Simulation summary

PBEsol on r2SCAN geometries gives an interstitial metal atom, Bi, in organosilicate low-k dielectric (SiCOH) with [CH3]/[Si] = 2/3 (q = +1 e, Fermi level in mid-gap, arithmetic mean over the global-minimum sites of the cells) (remark: not checked against measurements; the glass is a bond-switching model) a dissolution energy relative to bulk Bi of 2.79 eV and an incorporation energy relative to an isolated Bi atom of -0.11 eV.

rev-vdW-DF2 predicts that the reaction SiCl2CH2CHCH2* → CH2CHCH2* + SiCl2* on Ni-terminated δ-Ni2Si(100) (axes b < a < c) has a d_TS(C-Si), breaking bond of 2.12 angstrom, a TS imaginary mode frequency with a frozen slab (absolute value) of 46 1/cm, a net QTAIM charge on the adsorbate in the transition state of -0.18 e and a ZPE difference between transition state and initial state of -0.04 eV.

one-shot HSE06 on r2SCAN+rVV10 orbitals and geometries predicts that a free-standing HfO2 slab (parent phase: tetragonal P42/nmc, orientation: (110), cation layers: 6) (indexed in a 3.6 × 3.6 × 5.2 Å basis, double-sided NH3 adsorption, 1 per side per 26 Å² cell) (remark: not checked against measurements; the film left that phase as it relaxed, and what it became depends on the search; sensitive to the arrangement of H; the k-mesh can miss a band edge) has an E_vac − E_VBM averaged over both surfaces of 6.68 eV, an E_ea averaged over the two sides of 1.32 eV and a calculated band gap E_g (counting any surface states) of 5.36 eV.

optB88-vdW//r2SCAN+rVV10 predicts that an inhibitor layer of diethyl disulfide (bound by Et2S2 → 2 C2H5S*) on bare TiN(100) (1.78 nm² cell) (remark: r2SCAN+rVV10 missed its lab check on layers' densities and losses; its electronic state is in doubt) has a reaction energy per added molecule from 2.2 to 2.8 per nm² of -2.45 eV and a reaction energy per added molecule from 2.8 to 3.4 per nm² of -0.56 eV.